Simulation summary

[r2SCAN meta-GGA] Sr2Pt3Zn4In in C222: density of electronic states g(E) within roughly 0.4 eV on either side of the Fermi level = 0.380 states/eV per atom
[SCAN+rVV10] orthorhombic La₂Pd₄Ga₃Si in C222, No. 21: density of electronic states g(E) within roughly 0.4 eV on either side of the Fermi level = 0.544 states/eV per atom
[HSEsol] Lu2Pt in Pnma, (010) surface, 4.6 Å film: computed E_gap = 0.00 eV
[DFT (PBEsol)] tetragonal HfMn₄As₂ in P4₂/mnm, No. 136 (remark: doubtful): magnetic moment = 0.07 μB per atom
[HSE06 hybrid DFT] orthorhombic Ti₄AgCu₃Al₄ in Amm2, No. 38, Al_Ti⁰ defect (next to 1 Ag, 5 Al, 6 Cu and 4 Ti), supercell of 36 atoms (remark: doubtful): net spin magnetisation per cell = 15.58 Bohr magnetons
[r2SCAN meta-GGA] hexagonal ZrIrP in P-62m, No. 189: volume per atom = 15.5 Å^3/atom
[r2SCAN meta-GGA] rhombohedral CaRh₂In in R-3m, No. 166: lattice parameter a = 4.603 Å, cell length c = 14.76 Å, D_calc = 6.637 g/cm3, average nearest-neighbor distance ⟨dNN⟩ = 2.685 Å, average distance from Ca to its 2 nearest neighbors = 2.728 Å
[MACE-MPA-0 (machine-learned potential)] tetragonal Ti₅CrSi₂ in P-4m2, No. 115: shear modulus (VRH average) = 85.39 GPa, Hill-averaged Young's modulus = 219.8 GPa, frequency of the highest optical mode at Γ in the computed cell = 356.4 1/cm, Ti₃Si–Cr₃Si mixing energy (Pm-3n endmembers as reference) = -4.296 meV per atom, polycrystalline Poisson's ratio ν (Hill average) = 0.287, polycrystalline P-wave velocity = 7.565 km s⁻¹